Ac2FeN3 (space group Immm)
functional: SCAN+rVV10
largest atomic spin magnetic moment: 2.538 μ_B

CoNi₃ (space group I4/mmm, #139)
functional: r²SCAN
computed band-gap energy: 0.00 eV

ordered AlP₀.₇₅As₀.₂₅ (space group Pmm2, #25), neutral Al vacancy (V_Al) (next to 4 P), 32 atoms per supercell
functional: PBEsol
remark: doubtful: the moment doesn't fit the electron count, so bands are partly filled on this k-mesh
computed largest spacing between adjacent energy levels near the Fermi level: 0.934 eV
computed E_LUMO − E_HOMO: 0.000 eV

zhangpeishanite (BaFCl), neutral Ba self-interstitial (Baᵢ), 24-site supercell, all Δμ = 0 relative to the elemental phases
functional: PBEsol
formation energy E_f: 5.64 eV

Cu2Ga2STe3 (space group C2), Hg substituting for Cu, 1 in 8
functional: r2SCAN+SOC
remark: doubtful: it includes the strain energy of another functional's geometry
substitution energy: 1.24 eV

rutile vanadium dioxide (space group P4₂/mnm, #136)
functional: r²SCAN
a-axis length: 4.540 Å
unit-cell edge length c: 2.830 Å
experiment: a = 4.55, c = 2.87 Å (rutile type)

CdI₃ (space group C2, #5), Se substituting for I (Se_I) (site 2 of 4), substitution level 1/36
functional: r²SCAN
substitution energy: 1.42 eV

Ca₃Mg₂Ag (space group P4/mmm, #123), In substituting for Mg (In_Mg), substitution level 1/8
functional: vdW-DF-cx
density of states within about 0.4 eV of the Fermi energy: 0.736 states/eV per atom

RhNi₃ (space group Pm-3m, #221)
functional: HSEsol
computed band-gap energy: 0.00 eV

KAgF6 (space group R-3m)
functional: LDA
computed largest spacing between adjacent energy levels near the Fermi level: 1.097 eV
computed E_LUMO − E_HOMO: 1.097 eV

modified spinel magnesium orthosilicate
functional: r2SCAN+D3(BJ)
ΔH_f: -3.09 eV/atom
experiment: formation enthalpy -2139 kJ/mol (wadsleyite, 298 K)

FeRhAl₂ (space group P4/mmm, #123)
functional: MACE-MPA-0 (machine-learned potential)
G_VRH: 117.9 GPa
polycrystalline Young's modulus (Hill): 294.3 GPa
elastic stiffness c11: 318.1 GPa
elastic stiffness c12: 126.7 GPa
elastic stiffness c13: 127.9 GPa
elastic stiffness c33: 353.7 GPa